Calculated properties

Q: What does r²SCAN give for Ti substituting for Sc at the Σ11 (113)[1-10] symmetric tilt grain boundary of L1₂ Al₃Sc (boundary loaded with 0.9 solute atoms per nm²)?
A: The shortest Ti-Al distance is 2.72 Å, the shortest Ti-Sc distance is 2.94 Å, the Bader charge of the Ti solute is 0.78 e and the expansion normal to the boundary, relative to the clean one is -0.03 Å.